Computed values

Compound & Symmetry & Case & Functional & Result \\
\hline
cadmium fluoride & - & atomically thin sheet & PBE & mean nearest-neighbour (NN) spacing 2.277 angstrom; vertical distance between the top and bottom atoms 2.003 angstrom; lattice parameter a 3.542 angstrom; mean distance between the fluorine site and the 3 closest atoms 2.277 angstrom \\
scandium nitride & Fm-3m, cubic & in the TiN lattice & PBE & mean nearest-neighbour (NN) spacing 2.125 angstrom; mean distance between the scandium site and the 6 closest atoms 2.125 angstrom \\